Computed values

HfGeSi4N8 (I-4), +0.5% [001] uniaxial strain
functional: PET-MAD-S 1.6 (machine-learned potential)
volume: 11 Å³ per atom